Computed values

the reaction Al(CH3)Cl* → Al(CH3)* + Cl* on Ru(0001) by harmonic transition-state theory on r²SCAN+rVV10//rev-vdW-DF2 (remark: the same calculation in rev-vdW-DF2 missed its lab check on barriers) -> log10 k_f(200 °C) in s⁻¹ 12.3, log10 k_f(300 °C) in s⁻¹ 12.3, log10 k_f(400 °C) in s⁻¹ 12.3, log10 of the reverse rate coefficient in s⁻¹ per surface site at 300 °C, for unit coverages of the reacting species 8.5